DFT results

Crystal  Symmetry  System  Method  Remark  Average DOS within approximately ±0.2 eV of the Fermi level [states/eV per atom]
S3 Se1 Zr2  P3m1  -  PBE+D3(BJ)  doubtful  0.183
Ti2CS2  I4/mmm  +1% biaxial strain in the (001) plane  r²SCAN+rVV10  doubtful  0.218